PBEsol gives a (100) film of MnP (about 8 Å thick, with As for the outermost P) a net moment of 1.0 μB per atom.
PBEsol predicts that γ-nickel(II) orthosilicate (remark: doubtful) has a net moment of 0.6 μB per atom.
PBEsol predicts that Ti<sub>2</sub>CrN<sub>3</sub> (space group No. 164) has a net moment of 0.3 μB per atom.
HSE06 predicts that Rb<sub>2</sub>NiO<sub>2</sub> (space group No. 139) has a net moment of 0.4 μB per atom.